Computed values

| Formula | Space group | System | Method | Result |
|---|---|---|---|---|
| RuGe2 | I4/mcm | - | DFT (PBEsol) | ⟨ρλ⟩ (orientational average) 9.613 10⁻¹⁶ Ω m²; ρ0λ within the basal plane 9.092 10⁻¹⁶ Ω m²; ρλ along the c-axis 10.86 10⁻¹⁶ Ω m²; VRH Poisson's ratio 0.294; longitudinal wave speed cL in a polycrystal 5.615 km s⁻¹; speed of sound (shear waves, polycrystal) 3.030 km s⁻¹ |
| MgAgZn2 | I-4m2 | - | DFT (PBEsol) | ⟨ρλ⟩ (orientational average) 11.09 10⁻¹⁶ Ω m²; ρ0λ within the basal plane 10.68 10⁻¹⁶ Ω m²; ρλ along the c-axis 12.01 10⁻¹⁶ Ω m²; VRH Poisson's ratio 0.385; longitudinal wave speed cL in a polycrystal 3.908 km s⁻¹; speed of sound (shear waves, polycrystal) 1.689 km s⁻¹ |
| Au2SiSb | R3m | - | DFT (PBEsol) | ⟨ρλ⟩ (orientational average) 9.307 10⁻¹⁶ Ω m²; ρ0λ within the basal plane 8.856 10⁻¹⁶ Ω m²; ρλ along the c-axis 10.36 10⁻¹⁶ Ω m²; VRH Poisson's ratio 0.439; longitudinal wave speed cL in a polycrystal 3.301 km s⁻¹; speed of sound (shear waves, polycrystal) 1.092 km s⁻¹ |
| LaAuSb | P3m1 | - | DFT (PBEsol) | ⟨ρλ⟩ (orientational average) 19.57 10⁻¹⁶ Ω m²; ρ0λ within the basal plane 23.04 10⁻¹⁶ Ω m²; ρλ along the c-axis 15.05 10⁻¹⁶ Ω m²; VRH Poisson's ratio 0.270; longitudinal wave speed cL in a polycrystal 3.707 km s⁻¹; speed of sound (shear waves, polycrystal) 2.081 km s⁻¹ |
| BaSrRhGe | R3m | - | DFT (PBEsol) | ⟨ρλ⟩ (orientational average) 17.75 10⁻¹⁶ Ω m²; ρ0λ within the basal plane 12.63 10⁻¹⁶ Ω m²; ρλ along the c-axis 93.87 10⁻¹⁶ Ω m²; VRH Poisson's ratio 0.345 |
| PdRh2 | I4/mmm | - | DFT (PBEsol) | ⟨ρλ⟩ (orientational average) 3.934 10⁻¹⁶ Ω m²; ρ0λ within the basal plane 3.651 10⁻¹⁶ Ω m²; ρλ along the c-axis 4.658 10⁻¹⁶ Ω m²; VRH Poisson's ratio 0.300; longitudinal wave speed cL in a polycrystal 5.783 km s⁻¹; speed of sound (shear waves, polycrystal) 3.091 km s⁻¹ |
| Y2InO | R-3m | - | DFT (PBEsol) | ⟨ρλ⟩ (orientational average) 19.38 10⁻¹⁶ Ω m²; ρ0λ within the basal plane 15.27 10⁻¹⁶ Ω m²; ρλ along the c-axis 41.96 10⁻¹⁶ Ω m²; VRH Poisson's ratio 0.248; longitudinal wave speed cL in a polycrystal 5.092 km s⁻¹; speed of sound (shear waves, polycrystal) 2.949 km s⁻¹ |
| YAgGa | P63/mmc | - | DFT (PBEsol) | ⟨ρλ⟩ (orientational average) 11.72 10⁻¹⁶ Ω m²; ρ0λ within the basal plane 17.17 10⁻¹⁶ Ω m²; ρλ along the c-axis 7.167 10⁻¹⁶ Ω m²; VRH Poisson's ratio 0.262; longitudinal wave speed cL in a polycrystal 4.513 km s⁻¹; speed of sound (shear waves, polycrystal) 2.562 km s⁻¹ |
| MgGaAl | I4mm | - | DFT (PBEsol) | ⟨ρλ⟩ (orientational average) 6.949 10⁻¹⁶ Ω m²; ρ0λ within the basal plane 6.357 10⁻¹⁶ Ω m²; ρλ along the c-axis 8.543 10⁻¹⁶ Ω m²; VRH Poisson's ratio 0.380; longitudinal wave speed cL in a polycrystal 4.538 km s⁻¹; speed of sound (shear waves, polycrystal) 1.995 km s⁻¹ |
| BaPtAl2 | R-3m | - | DFT (PBEsol) | ⟨ρλ⟩ (orientational average) 12.07 10⁻¹⁶ Ω m²; ρ0λ within the basal plane 9.526 10⁻¹⁶ Ω m²; ρλ along the c-axis 25.87 10⁻¹⁶ Ω m²; VRH Poisson's ratio 0.268; longitudinal wave speed cL in a polycrystal 4.037 km s⁻¹; speed of sound (shear waves, polycrystal) 2.272 km s⁻¹ |
| WRuNi2 | I4/mmm | - | DFT (PBEsol) | ⟨ρλ⟩ (orientational average) 9.216 10⁻¹⁶ Ω m²; ρ0λ within the basal plane 9.385 10⁻¹⁶ Ω m²; ρλ along the c-axis 8.896 10⁻¹⁶ Ω m²; VRH Poisson's ratio 0.313; longitudinal wave speed cL in a polycrystal 5.822 km s⁻¹; speed of sound (shear waves, polycrystal) 3.036 km s⁻¹ |
| RuAuZn2 | P4/mmm | - | DFT (PBEsol) | ⟨ρλ⟩ (orientational average) 11.81 10⁻¹⁶ Ω m²; ρ0λ within the basal plane 9.781 10⁻¹⁶ Ω m²; ρλ along the c-axis 20.22 10⁻¹⁶ Ω m²; VRH Poisson's ratio 0.321; longitudinal wave speed cL in a polycrystal 4.707 km s⁻¹; speed of sound (shear waves, polycrystal) 2.417 km s⁻¹ |
| MgCdZn2 | I-4m2 | - | DFT (PBEsol) | ⟨ρλ⟩ (orientational average) 7.919 10⁻¹⁶ Ω m²; ρ0λ within the basal plane 7.885 10⁻¹⁶ Ω m²; ρλ along the c-axis 7.987 10⁻¹⁶ Ω m²; VRH Poisson's ratio 0.417; longitudinal wave speed cL in a polycrystal 3.450 km s⁻¹; speed of sound (shear waves, polycrystal) 1.302 km s⁻¹ |
| IrCu2 | P-3m1 | - | DFT (PBEsol) | ⟨ρλ⟩ (orientational average) 7.937 10⁻¹⁶ Ω m²; ρ0λ within the basal plane 7.497 10⁻¹⁶ Ω m²; ρλ along the c-axis 8.990 10⁻¹⁶ Ω m²; VRH Poisson's ratio 0.316; longitudinal wave speed cL in a polycrystal 5.070 km s⁻¹; speed of sound (shear waves, polycrystal) 2.627 km s⁻¹ |
| TiNbP2 | R3m | - | DFT (PBEsol) | ⟨ρλ⟩ (orientational average) 12.50 10⁻¹⁶ Ω m²; ρ0λ within the basal plane 14.09 10⁻¹⁶ Ω m²; ρλ along the c-axis 10.19 10⁻¹⁶ Ω m²; VRH Poisson's ratio 0.275; longitudinal wave speed cL in a polycrystal 7.253 km s⁻¹; speed of sound (shear waves, polycrystal) 4.038 km s⁻¹ |
| Y2ZrZn | P4mm | - | DFT (PBEsol) | ⟨ρλ⟩ (orientational average) 12.94 10⁻¹⁶ Ω m²; ρ0λ within the basal plane 11.41 10⁻¹⁶ Ω m²; ρλ along the c-axis 17.66 10⁻¹⁶ Ω m²; VRH Poisson's ratio 0.281; longitudinal wave speed cL in a polycrystal 4.154 km s⁻¹; speed of sound (shear waves, polycrystal) 2.293 km s⁻¹ |
| NiInCu2 | I-4m2 | keeping the NiAgCu2 lattice | DFT (PBEsol) | ⟨ρλ⟩ (orientational average) 7.559 10⁻¹⁶ Ω m²; ρ0λ within the basal plane 8.056 10⁻¹⁶ Ω m²; ρλ along the c-axis 6.729 10⁻¹⁶ Ω m² |
| SrMgZn2 | R-3m | - | DFT (PBEsol) | ⟨ρλ⟩ (orientational average) 12.81 10⁻¹⁶ Ω m²; ρ0λ within the basal plane 10.79 10⁻¹⁶ Ω m²; ρλ along the c-axis 20.48 10⁻¹⁶ Ω m²; VRH Poisson's ratio 0.295; longitudinal wave speed cL in a polycrystal 3.796 km s⁻¹; speed of sound (shear waves, polycrystal) 2.046 km s⁻¹ |
| YNi2Zn | R-3m | - | DFT (PBEsol) | ⟨ρλ⟩ (orientational average) 10.81 10⁻¹⁶ Ω m²; ρ0λ within the basal plane 8.691 10⁻¹⁶ Ω m²; ρλ along the c-axis 21.07 10⁻¹⁶ Ω m²; VRH Poisson's ratio 0.315; longitudinal wave speed cL in a polycrystal 4.690 km s⁻¹; speed of sound (shear waves, polycrystal) 2.439 km s⁻¹ |
| MgZr2Rh | P4mm | - | DFT (PBEsol) | ⟨ρλ⟩ (orientational average) 19.43 10⁻¹⁶ Ω m²; ρ0λ within the basal plane 17.14 10⁻¹⁶ Ω m²; ρλ along the c-axis 26.49 10⁻¹⁶ Ω m²; VRH Poisson's ratio 0.271; longitudinal wave speed cL in a polycrystal 5.032 km s⁻¹; speed of sound (shear waves, polycrystal) 2.822 km s⁻¹ |
| RuCu3 | Pm-3m | - | DFT (PBEsol) | ⟨ρλ⟩ (orientational average) 8.867 10⁻¹⁶ Ω m²; VRH Poisson's ratio 0.378 |
| CaYSn2 | P4/mmm | - | DFT (PBEsol) | ⟨ρλ⟩ (orientational average) 11.92 10⁻¹⁶ Ω m²; ρ0λ within the basal plane 10.37 10⁻¹⁶ Ω m²; ρλ along the c-axis 17.04 10⁻¹⁶ Ω m²; VRH Poisson's ratio 0.287; longitudinal wave speed cL in a polycrystal 3.930 km s⁻¹; speed of sound (shear waves, polycrystal) 2.146 km s⁻¹ |
| ZrIn2Zn | I4/mmm | - | DFT (PBEsol) | ⟨ρλ⟩ (orientational average) 11.19 10⁻¹⁶ Ω m²; ρ0λ within the basal plane 11.48 10⁻¹⁶ Ω m²; ρλ along the c-axis 10.65 10⁻¹⁶ Ω m²; VRH Poisson's ratio 0.258; longitudinal wave speed cL in a polycrystal 4.526 km s⁻¹; speed of sound (shear waves, polycrystal) 2.587 km s⁻¹ |
| Mg2AuAg | P4/mmm | - | DFT (PBEsol) | ⟨ρλ⟩ (orientational average) 9.428 10⁻¹⁶ Ω m²; ρ0λ within the basal plane 9.514 10⁻¹⁶ Ω m²; ρλ along the c-axis 9.260 10⁻¹⁶ Ω m²; energy relative to the Fm-3m phase 12.36 meV/atom; VRH Poisson's ratio 0.328; longitudinal wave speed cL in a polycrystal 3.882 km s⁻¹ |
| LaTi2Ga2 | I4/mmm | keeping the LaSc2Ga2 lattice | DFT (PBEsol) | ⟨ρλ⟩ (orientational average) 17.11 10⁻¹⁶ Ω m²; ρ0λ within the basal plane 19.19 10⁻¹⁶ Ω m²; ρλ along the c-axis 14.06 10⁻¹⁶ Ω m² |
| HfZrGeP | R3m | - | DFT (PBEsol) | ⟨ρλ⟩ (orientational average) 12.60 10⁻¹⁶ Ω m²; ρ0λ within the basal plane 14.85 10⁻¹⁶ Ω m²; ρλ along the c-axis 9.673 10⁻¹⁶ Ω m²; VRH Poisson's ratio 0.362; longitudinal wave speed cL in a polycrystal 4.723 km s⁻¹; speed of sound (shear waves, polycrystal) 2.193 km s⁻¹ |
| Mo2SiP | P4mm | - | DFT (PBEsol) | ⟨ρλ⟩ (orientational average) 12.55 10⁻¹⁶ Ω m²; ρ0λ within the basal plane 12.46 10⁻¹⁶ Ω m²; ρλ along the c-axis 12.72 10⁻¹⁶ Ω m²; VRH Poisson's ratio 0.227; longitudinal wave speed cL in a polycrystal 7.552 km s⁻¹; speed of sound (shear waves, polycrystal) 4.489 km s⁻¹ |
| La3Ag | P4/mmm | - | DFT (PBEsol) | ⟨ρλ⟩ (orientational average) 10.67 10⁻¹⁶ Ω m²; ρ0λ within the basal plane 9.672 10⁻¹⁶ Ω m²; ρλ along the c-axis 13.46 10⁻¹⁶ Ω m²; VRH Poisson's ratio 0.278; longitudinal wave speed cL in a polycrystal 2.817 km s⁻¹; speed of sound (shear waves, polycrystal) 1.563 km s⁻¹ |
| MgTaIr2 | P4/mmm | - | DFT (PBEsol) | ⟨ρλ⟩ (orientational average) 8.349 10⁻¹⁶ Ω m²; ρ0λ within the basal plane 9.467 10⁻¹⁶ Ω m²; ρλ along the c-axis 6.754 10⁻¹⁶ Ω m²; VRH Poisson's ratio 0.283; longitudinal wave speed cL in a polycrystal 4.285 km s⁻¹; speed of sound (shear waves, polycrystal) 2.356 km s⁻¹ |
| Zr2AgCu | P4mm | - | DFT (PBEsol) | ⟨ρλ⟩ (orientational average) 11.64 10⁻¹⁶ Ω m²; ρ0λ within the basal plane 10.89 10⁻¹⁶ Ω m²; ρλ along the c-axis 13.49 10⁻¹⁶ Ω m²; VRH Poisson's ratio 0.317; longitudinal wave speed cL in a polycrystal 4.890 km s⁻¹; speed of sound (shear waves, polycrystal) 2.534 km s⁻¹ |
| ZnNi2Ga | P4/mmm | - | DFT (PBEsol) | ⟨ρλ⟩ (orientational average) 7.115 10⁻¹⁶ Ω m²; ρ0λ within the basal plane 7.072 10⁻¹⁶ Ω m²; ρλ along the c-axis 7.204 10⁻¹⁶ Ω m²; VRH Poisson's ratio 0.395 |
| NiAu2In | P4/mmm | on the lattice of PdAu2In | DFT (PBEsol) | ⟨ρλ⟩ (orientational average) 9.348 10⁻¹⁶ Ω m²; ρ0λ within the basal plane 9.215 10⁻¹⁶ Ω m²; ρλ along the c-axis 9.627 10⁻¹⁶ Ω m² |